First-principles data

Task: estimate the ωB97M-V//ωB97X-D3(BJ) result for gaseous SiF3(NiPr2) (name: (diisopropylamino)trifluorosilane).
Answer: N 2p contribution to the hole orbital after ionisation without geometry relaxation 68 %, C 2p contribution to the hole orbital after ionisation without geometry relaxation 18 % and RMS radius of the orbital vacated by vertical ionization 1.6 angstrom

Q: What does HSE06 give for V_B–V_N in cubic BN (charge +1, spin 1/2, about Cs symmetry, nucleus: B with 4 N at 1.50 to 1.60 Å, 3.04 Å from the atom with the most spin, mean of 2 alike) (remark: in a test radical the isotropic part was over 25% off the all-electron value)?
A: The ¹¹B isotropic HFCC is -3.44 MHz and the axial part b of the boron-11 hyperfine tensor (where A∥ = a + 2b) is 0.66 MHz.

Task: estimate the rev-vdW-DF2//r2SCAN+rVV10 result for initially bare wurtzite ZnO(10-10), after replacing 8.9 O per nm² by 2 F each (1.34 nm² cell).
Answer: ΔE_vac vs. the unmodified surface (referenced to the potential deep in the slab) 1.67 eV

Q: What does r2SCAN give for a Ga atom (bonded to 4 O; 2.07 Å from the defect) at an O vacancy (charge +2; the missing O was bonded to 1 Ga and 3 Zn; nearest metals Ga at 2.1 Å, Zn at 2.4 Å, Zn at 2.4 Å, Zn at 2.6 Å and Zn at 2.9 Å) in amorphous In-Ga-Zn-O (In:Ga:Zn = 1:3:6) (remark: such values missed their lab check; a learned potential made the glass; includes a lasting rearrangement of the glass)?
A: The ⁷¹Ga QCC (C_Q) is 19.7 MHz and the EFG asymmetry parameter η is 0.54.

Task: estimate the transition-state theory on HSE06-D3(BJ)//r2SCAN+rVV10 result for the reaction [C2H3O2]* + Ru(EtCp)(dmpd) → dmpd* + [C2H3O2]Ru(EtCp)* (Ru(EtCp)(dmpd) = (2,4-dimethylpentadienyl)(ethylcyclopentadienyl)ruthenium) at a full inhibitor layer of acetic acid (bound by AcOH + OH* → C2H3O2* + H2O; 3.4 per nm²) on amorphous SiO2 with 4.1 OH/nm² (surface cell area 1.45 nm², p = 10 Pa) (remark: not checked against measurements; a higher saddle may lie on the way; crowded by its periodic images; from a constrained structure, not a true saddle; one patch of a glass that a learned potential made; the slab has a lower form; with estimated vibrations).
Answer: lg(r_net / s⁻¹) per site, competing pathways excluded, T = 150 °C -30.2, lg(r_net / s⁻¹) per site, competing pathways excluded, T = 250 °C -24.8 and lg(r_net / s⁻¹) per site, competing pathways excluded, T = 350 °C -21.1

Task: estimate the HSE06 on r2SCAN geometries result for an O atom (bonded to 2 In, 1 Ga and 1 Zn at 1.96 to 2.20 Å) in a-InGaZnO4 (defect-free, melt-quenched sample 7) (remark: such values missed their lab check; a learned potential made the glass).
Answer: oxygen-17 quadrupolar coupling C_Q -3.35 MHz

Task: estimate the r2SCAN+rVV10 result for the polar Pca2₁ phase of ZrO2 with 12.5 cat.% In and 12.5 cat.% Nb (unstressed, one Zr24In4Nb4O64 SQS, +P to −P along the lowest unconstrained path located, 32 f.u. switched) (remark: not checked against measurements).
Answer: barrier height for polarization switching 26.6 meV per formula unit

Q: What does rev-vdW-DF2//r2SCAN+rVV10 give for the reaction O(g) → O(surface) on O/Rh(100) with 0.9 O atoms nm⁻² adsorbed on the originally clean surface (surface unit cell of 1.15 nm²) (remark: r2SCAN+rVV10 missed its lab check)?
A: The mean energy of reaction for building up this coverage from zero is -5.28 eV.